Simulation summary

According to RPBE on rescaled r²SCAN geometries, P trapped at a vacancy of Rh in RhSi in Pnma (P next to 5 Rh and 3 Si, one Si atom moved from its own site to a site of Rh, including the vacancy's formation, P taken from PH3 with release of H2, removed Rh referred to the pure element) (remark: not checked against measurements) has a solution energy without ZPE correction of 3.06 eV and a solution energy including r2SCAN zero-point energy of 2.90 eV.
According to binary-encounter-Bethe (BEB) theory on G0W0 levels//ωB97X-D3(BJ), gaseous SOCl2 (name: thionyl chloride) (remark: not checked against measurements) has an incident electron energy at maximum ionization cross section of 76 eV.
At the r²SCAN+rVV10 with HSE06 band edges + a hydrogenic model with r²SCAN's band mass level, an indium-for-cadmium substitution in zinc-blende cadmium telluride (under the most favourable growth conditions for the dopant, Δμ_In = 0 eV and Δμ_Cd = -0.16 eV relative to the elemental phases) (remark: not checked against measurements) shows an energy of formation for net charge 0 with the electron chemical potential at the VBM of 0.73 eV.
At the PBEsol ΔSCF on r²SCAN+rVV10 geometries level, a C atom (in C8H23N4Ta; bonded to 2 H and N) of the adsorbed product of the step O-Ta(NMe2)4* + H → O-Ta(NMe2)3(NMeCH2)* + H2 (earlier: Ta(NMe2)5 binds at O-H and loses NMe2 as HNMe2) on (101) surface of α-cristobalite SiO2 with a single-silanol density of 4.9 nm⁻² (adsorption density 0.61 nm⁻²) (remark: its lab check passed, but had no case like this; the product may have lower forms) shows a C 1s core ionization energy (relative to the vacuum level of the surface with no adsorbate, calibrated using one experimental peak) of 289.89 eV.
At the rev-vdW-DF2//r²SCAN+rVV10 level, the reaction O-WCl4* + H2O → O-WCl3(OH)* + HCl (co-reactant's ligand exchange; following O-H* + WCl5 → O-WCl4* + HCl; the grafted W is bonded to one O of the surface) on α-phase Al2O3(0001) surface after hydroxylation, with an areal density of bridging OH of 15.3 nm⁻² (lateral cell area of 1.37 nm²) (remark: r2SCAN+rVV10 missed its lab check on barriers) shows an activation energy with respect to the adsorbed reactant of 0.78 eV, an apparent barrier referenced to separated reactants of 0.18 eV, a reverse activation barrier measured from the adsorbed final state of 0.47 eV and a maximum uphill energy along the full pathway through desorption, from any state to any later one of 0.83 eV.
According to ωB97M-V//ωB97X-D3(BJ), the gas-phase insertion pathway from SiCl(CH3)3 + GeH2 to CH3GeH2SiCl(CH3)CH3 has an Eckart tunneling correction factor for the highest transition state at 100 °C of 1, an Eckart tunneling correction factor for the highest transition state at 200 °C of 1, an Eckart tunneling correction factor for the highest transition state at 300 °C of 1 and an Eckart tunneling correction factor for the highest transition state at 400 °C of 1.
At the ωB97X-D3(BJ) level, the reactant complex of the gas-phase abstraction Rh(Me-amd)(CO)2 + NH2 → Rh(CH3NC(CH3)NCH2)(CO)2 + NH3 (doublet; Me-amd: N,N'-dimethylacetamidinate) shows a molar entropy at 298 K and 1 bar referenced to the isolated reactants of -154.8 J/(mol K), a Rh···N separation in the additional bonding contact between the reactants of 1.94 Å, a Rh-N MBO (additional reactant–reactant bond) of 0.90, a Hirshfeld charge of the first reactant fragment of 0.09 e and a fragment spin population of reactant 1 of 0.64.
According to optB88-vdW on rev-vdW-DF2 geometries, an ordered monolayer of the phosphonic acid C4H11O3P (R-PO(OH)2 → RPO3* + H2, R = butyl) on unmodified rhodium (111) (packing density 3.22 molecules/nm², 1 per supercell) (remark: this kind of calculation missed its lab check; such changes were mostly too negative; noisy by about 0.05 eV) has a work function shift ΔΦ on coating of -0.67 eV.
According to transition-state theory with Eckart tunneling on PW6B95-D3(BJ)//ωB97X-D3(BJ), the gas-phase protolysis TaH3Cp2 + N2H4 → TaH2(NH2NH)Cp2 + H2 (remark: the same calculation in ωB97M-V missed its lab check on rates; part of the path wasn't followed, so the barrier may be higher) has a log₁₀ of the second-order rate constant (cm³ molecule⁻¹ s⁻¹) in the infinite-pressure limit at 100 °C of -40.6, a log₁₀ of the second-order rate constant (cm³ molecule⁻¹ s⁻¹) in the infinite-pressure limit at 200 °C of -35.0, a log₁₀ of the second-order rate constant (cm³ molecule⁻¹ s⁻¹) in the infinite-pressure limit at 300 °C of -31.3 and a log₁₀ of the second-order rate constant (cm³ molecule⁻¹ s⁻¹) in the infinite-pressure limit at 400 °C of -28.7.
At the r²SCAN ΔSCF on HSE06 geometries level, a Ga atom (bonded to 1 O at 1.88 Å, 2 N at 1.91 Å and 1 F at 1.92 Å; bonded to the added F; 0.8 Å into the Al0.25Ga0.75N from the interface at the Ga face (0001) of Al0.25Ga0.75N) at an N vacancy with added F (charge 0; 0.6 Å into the Al0.25Ga0.75N from the interface at the Ga face (0001) of Al0.25Ga0.75N) in a stack of Al2O3 film on the Al0.25Ga0.75N(0001) substrate (remark: atoms' shifts narrowly missed their lab check; one small model of the interface; the glass has partly ordered) shows a Ga 2p binding energy shift with respect to the same atom without the defect of 0.61 eV.
According to RPBE + defect scattering theory, a defect pair of a vacant aluminum site and a carbon interstitial defect in cubic LiAl3 in Pm-3m (in a hole beside the vacant site) (remark: not checked against measurements) has a dilute-limit defect resistivity per at.% of 11.2 μΩ cm per at.%.
According to rev-vdW-DF2, the dissociation of adsorbed CH3N(CH2)CHCH into adsorbed CH3N(CH)CHCH and H on the Co/Si-terminated CoSi2(110) surface (remark: not checked against measurements) has a ΔE of reaction with adsorbates at infinite separation of 0.04 eV.
At the HSE06 ΔSCF on r²SCAN geometries level, Ti on Hf's site next to Y on Hf's site in HfZrO4 in Pc (polar orthorhombic phase, Hf and Zr in alternate (001) planes, charge -1, atom: Y with 7 O at 2.15 to 2.36 Å, part of the defect) (remark: such values missed their lab check, which had only other elements) shows an Y 3d core-level shift with respect to Y_Hf in the -1 charge state of 0.13 eV.
At the r²SCAN + one-dimensional multiphonon theory with HSE06 coupling level, O on As's site next to a vacancy of Ga in zinc-blende GaAs in F-43m (net spin 1 μB at charge -1 and 0 μB at charge -2) (remark: other routes probably dominate; such values missed their lab check badly, and real capture can be far faster) shows a σ_n(T = 300 K) for direct multiphonon capture of an electron at a defect of charge -1 of 2.4e-22 cm².
At the HSEsol level, B on Si's site next to P on Si's site in HfSiO4 in I41/amd (in its lowest form at each charge) (remark: not checked against measurements) shows a charge-state +1 relaxation volume, Fermi level pinned to the valence band edge of -7.6 Å^3 and a ΔV_rel (q = +1, E_F = E_C) of -4.0 Å^3.
According to r²SCAN ΔSCF on r²SCAN+rVV10 geometries, an O atom (bonded to H and O, and to Cu of the surface; one of 2 alike) of intact adsorbed H2O2 on Cu(100) (clean surface) (adsorption density 0.99 nm⁻²) (remark: at best metastable, as a reacted form is lower) has an O 1s binding energy (referenced to the Fermi level, calibrated to one measured line) of 532.30 eV.